First-principles data

With r2SCAN+rVV10, we obtain for the band of the bend of CH bonded to two C and Hf (the 6th highest in wavenumber of 6 such; 6 modes per cell) at the reacting site after the step O-H* + HfCp2Me2 → O-Hf(C5H5)2Me* + CH4 on low-cristobalite SiO2(101) (single-silanol coverage: 4.9 nm⁻²) (1.6 nm² cell) (remark: not checked against measurements; the product may have lower forms) an infrared intensity (per cell, field normal to the surface) of 55 km/mol.